compound; space group; functional; cell volume per atom [Å³ per atom]
InVBr2F; P4/mmm, tetragonal; r2SCAN+U; 23.8
Ni5GaAs2; Immm; r²SCAN; 12.6